Simulation summary

[DFT-HSE06] BaSr₂Tl₃S₃Cl₃ (space group Cm) (remark: doubtful: it includes the strain energy of another functional's geometry): ΔE_mix vs. R3m SrTlSCl and R3m BaTlSCl = 0.217 meV per atom